Simulation summary

Formula; Space group; experiment; Functional; Remark; Formation energy [eV atom⁻¹]
VFeCoSi; P4₂22; -; r2SCAN; doubtful: it includes the strain energy of another functional's geometry; -0.28
Cs₃ClBr₂; P3̄m1; -; PBEsol; -; -1.94
In3AlAs2Sb2; P-4m2; -; MACE-MPA-0 (machine-learned potential); -; -0.20
CoAl₂SeO₈; Cmmm; -; r2SCAN; -; -1.87
Zr₂SnS₆; P3̄m1; -; r2SCAN+rVV10; -; -1.44
NbCu₆Al₅; Cmmm; -; r2SCAN; -; -0.16
Sc₆SeTe₈; P3m1; -; LDA; doubtful: it includes the strain energy of another functional's geometry; -1.26
Co₂Cu₃Pt₃; Pm; -; HSE06; doubtful: it includes the strain energy of another functional's geometry; -0.18
CsMnCoCl₆; P312; -; MACE-MPA-0 (machine-learned potential); -; -1.22
Hf₃SSe₃Te₂; Cm; -; r2SCAN+rVV10; doubtful: it includes the strain energy of another functional's geometry; -1.40
MgAg₂SnSe₄; I4̄2m; -; HSE06; doubtful: it includes the strain energy of another functional's geometry; -0.60
B₂Al₄N₅As; P3m1; -; PET-OMat-S (machine-learned potential); -; -0.78
Cu₂CdSiS₂Se₂; Fmm2; -; HSE06; -; -0.58
CrFe2ZnN; P4/mmm; -; r2SCAN; doubtful; -0.06
HfSn₄S₄Se₆; P3m1; -; rev-vdW-DF2; -; -0.62
Mo₂Ru; I4/mmm; -; PET-OMAD-S (machine-learned potential); -; 0.22
ZnCoC4N4Se4; I-4; -; PBEsol; -; 0.30
Pb₃Sn₂BeTe₆; C2/m; -; PBEsol; -; -0.22
FePSe4; C2/m; -; BEEF-vdW; doubtful: it includes the strain energy of another functional's geometry; -0.11
In2Ga3Al2Sb7; R3m; -; r2SCAN; -; -0.22
Rb₃NbSe₂Te₂; Fmm2; -; PET-OMat-S (machine-learned potential); -; -0.97
Rb₂NaTa₃O₉; P3̄m1; -; PBEsol; -; -2.69
PdAuAl₂; P4/mmm; -; RPA@r2SCAN; -; -0.60
SrBaZrVO6; F-43m; -; PBEsol; -; -3.11
Nb₃WAl₂B₂; P3m1; -; PBEsol; -; -0.39
Ca₃Mg₂Cu₂P₄; P3̄m1; -; MACE-MPA-0+D3(BJ) (machine-learned potential); -; -0.94
Ca₂ZrPt₇P₃; I4̄m2; -; vdW-DF-cx; doubtful: it includes the strain energy of another functional's geometry; -1.03
NaSbS₂; C2/m; -; SevenNet-0 (machine-learned potential); -; -0.67
SnBr2; Pnma; formation enthalpy = -61.4 kcal/mol, or -0.888 eV/atom (298 K); rev-vdW-DF2; -; -1.03
FePdNi; Cmcm; -; PBEsol; -; -0.03
MoPt7; P-6m2; -; MS-B86bl; -; -0.10
Pb4CdSe5; I4/mmm; -; PBEsol; -; -0.51